First-principles data

Crystal  Symmetry  Case  Method  Result
Rb2GaF5  P4/mmm  on the lattice of K2GaF5  r2SCAN  avg. NN distance rNN 2.118 angstrom; mean distance between the rubidium site and the 10 closest atoms 2.873 angstrom
AgK3Rb2O2Te  Pmm2  (100) biaxial strain, ε∥ = +3%, ε⊥ = 0  r2SCAN  avg. NN distance rNN 2.640 angstrom; distance from potassium to the closest atom in its first coordination shell 2.707 angstrom; longest K–X distance (X = first-shell neighbor) 2.864 angstrom
Sc2Si2O7 (scandium disilicate)  P2_1/c  constrained to the Y2Si2O7 lattice  r2SCAN  avg. NN distance rNN 1.725 angstrom; mean distance between the scandium site and the 6 closest atoms 2.236 angstrom
Mg2Pb2SnS5  R3m  +2.4% uniaxial strain along [0001], other dimensions held  r2SCAN  avg. NN distance rNN 2.794 angstrom; distance from tin to the closest atom in its first coordination shell 2.898 angstrom; longest Sn–X distance (X = first-shell neighbor) 2.936 angstrom